{"compound": "amorphous HfO2 with 6.7 OH per nm²", "system": "N atom (bonded to 3 C, and to Hf of the surface) of intact adsorbed NMe3, coverage 0.84 per nm²", "method": "r2SCAN ΔSCF on r2SCAN+rVV10 geometries", "remark": "its lab check passed, but had no case like this; one small patch, and a learned potential made the glass", "EB(N 1s) (adsorbate-free surface E_vac = 0, calibrated to one experimental line) [eV]": 404.65}
{"compound": "clean a-Al2O3 slab", "system": "surface O atom (bonded to 2 Al; 1.2 Å below the surface's top heavy atom; one of 4 alike)", "method": "HSE06 ΔSCF on r2SCAN+rVV10 geometries", "remark": "one small patch, and a learned potential made the glass", "EB(O 1s) (E_vac = 0, calibrated to one experimental line) [eV]": 535.77, "XPS chemical shift of O 1s from the substrate component [eV]": -1.05}
{"compound": "polar orthorhombic (Pca21) HfO2 with La on 6.25% of the cation sites and compensating vacancies on 1.56% of the O sites", "system": "stress-free, one quasi-random Hf30La2O63 cell, uniform polarization reversal through the tetragonal structure", "method": "r2SCAN+rVV10", "remark": "the tetragonal structure is distorted", "mean anion displacement relative to the cations [Å]": 0.526, "effective charge of an anion over its travel [e]": -1.94}
{"compound": "Y_i in amorphous TiN", "system": "relaxed from the largest voids, site-averaged", "method": "r²SCAN", "remark": "a learned potential made the glass", "Bader charge of Y at its equilibrium site [e]": 1.76, "volume enclosed by the zero-flux surfaces around Y at its equilibrium site [Å^3]": 13.8, "magnetic moment of Y at rest [μ_B]": 0.0, "shortest Y–X distance (X = any atom), relaxed geometry [Å]": 2.18}
{"compound": "gas-phase reaction MoO2Br2 + Si(OH)(NH2)3 → MoO(OSi(NH2)3)(OH)Br2", "system": "second reactant: a molecular model of a silanol on nitride; surface modeled: silicon nitride", "method": "transition-state theory with Eckart tunneling on r2SCAN-D4//ωB97X-D3(BJ)", "remark": "not checked against measurements; another of the model's groups binds in the highest saddle, which may lie too low; part of the path wasn't followed, so the barrier may be higher", "log10 k_HPL at 100 °C (k in cm³/molecule/s)": -17.9, "log10 k_HPL at 200 °C (k in cm³/molecule/s)": -17.8, "log10 k_HPL at 300 °C (k in cm³/molecule/s)": -17.7, "log10 k_HPL at 400 °C (k in cm³/molecule/s)": -17.6}
{"compound": "bare Cu(111)", "system": "C atom (in CH3; bonded to 3 H, and to 3 Cu of the surface) of reacted ZnMe2 (split into CH3Zn (on Cu) and CH3 (on Cu)), coverage 1.14 per nm²", "method": "RPBE ΔSCF on r2SCAN+rVV10 geometries", "remark": "its lab check passed, but had no case like this; other products may be lower", "C 1s binding energy (referenced to the Fermi level, calibrated to one measured line) [eV]": 283.70}
{"compound": "Ir(111) (clean surface)", "system": "surface Ir atom (bonded to 9 Ir, and to Co of the adsorbate; level with the adsorbate-free surface's top heavy atom) beside intact adsorbed CoCp(CO)2, adsorption density 0.98 nm⁻²", "method": "r2SCAN ΔSCF on r2SCAN+rVV10 geometries", "remark": "its lab check passed, but had no case like this; partly dissociated, with a bond stretched by over 18%; at best metastable, as a reacted form is lower", "Ir 4f7/2 binding energy (referenced to the Fermi level, calibrated to one measured line) [eV]": 60.36, "XPS chemical shift of Ir 4f7/2 from the substrate component [eV]": -0.45, "ΔBE_initial(Ir 4f7/2) vs. substrate peak [eV]": -0.43, "ΔBE_final(Ir 4f7/2) vs. substrate peak [eV]": -0.02}
{"compound": "bare W(110) slab", "system": "WCl5 adsorbed, 1.13 nm² supercell", "method": "optB88-vdW//r2SCAN+rVV10", "remark": "not checked against measurements; a lower, reacted state exists", "adsorption energy for molecular (undissociated) adsorption, negative if favorable [eV]": -5.49}